* monoclinic Ag1 Co4 (space group C2, monoclinic), +2.25% shear deformation between [100] and [010]: EAM (force field) elastic strain energy 0.946 meV atom⁻¹, stress in shear 1.079 GPa
* cubic As1 Te1 (space group Fm-3m, cubic), (001) biaxial strain, ε = -0.5%: SevenNet-l3i5 (machine-learned potential) elastic strain energy 0.694 meV atom⁻¹, mean biaxial stress (tension positive) -0.848 GPa